Computed values

Boltzmann equation in the hybrid HSE06 run on Hf4CuN2 [Cmcm, No. 63] (remark: without scattering by electrons; metallic, and in good metals electrons carry most of the heat; the lattice part leaves out scattering by electrons, so may be too high) finished: ratio of the best direction's lattice thermal conductivity to the worst's at 300 K by the Boltzmann equation in HSE06 = 1.71, lattice thermal conductivity in its worst direction at 300 K by the Boltzmann equation in HSE06 = 12.32 W/(m K), mean lattice thermal conductivity at 300 K by the Boltzmann equation in HSE06 = 15.74 W/(m K), mean lattice thermal conductivity in HSE06 at 300 K in grains of 20 nm = 4.78 W/(m K)